First-principles data

| formula | space group | system | theory | remark | result |
|---|---|---|---|---|---|
| Ga$_3$Al$_2$N$_2$As$_3$ | R3m | - | SevenNet-l3i5 (machine-learned potential) | - | bulk modulus 80 GPa |
| InGa$_2$Al$_2$As$_5$ | I-4m2 | - | r²SCAN | - | theoretical direct band gap 1.105 eV |
| ZnCdGe2P3As | P1 | - | HSE06 | doubtful | conduction-band effective mass 0.11 m_e |
| YAgF$_4$ | P4/mmm | with the lattice vectors of LaAgF$_4$ | PBEsol | - | optical transition energy (median) 10.18 eV |